First-principles data

| formula | space group | case | method | density of states within about 0.4 eV of the Fermi level [states/eV per atom] |
|---|---|---|---|---|
| Ge3SiC | Cm | aluminum substituting for silicon (Al_Si) (next to 1 C), doped with 25% aluminum | r²SCAN+D3(BJ)-ATM | 0.086 |
| BaSrSi4 | P2/m | - | HSE | 0.162 |
| TaRhNi4 | F-43m | neutral rhodium-on-nickel antisite (Rh_Ni), 24-atom host supercell | MVS | 1.080 |
| In4Sb3Se | I-42m | bismuth substituting for antimony (Bi_Sb) (site 2 of 2), 1/12 substitution | HSE | 0.258 |